Computed values

Compound & Space group & Method & Density of states within about 0.4 eV of the Fermi level [states/eV per atom] \\
\hline
Ge2SiC & Cm & r2SCAN+rVV10 & 0.154 \\